{"compound": "K3At2Cl", "space_group": "P-3m1", "method": "r2SCAN+rVV10", "ΔE_hull [meV atom⁻¹]": 22, "theoretical density [g/cm^3]": 3.93, "ΔEf with SOC [eV atom⁻¹]": -1.656}
{"compound": "K2SbClF6", "space_group": "P1, No. 1", "method": "r2SCAN", "ΔE_hull [meV atom⁻¹]": 49, "crystal binding energy relative to isolated atoms [eV atom⁻¹]": 3.70, "theoretical density [g/cm^3]": 2.86, "ΔEf with SOC [eV atom⁻¹]": -2.616}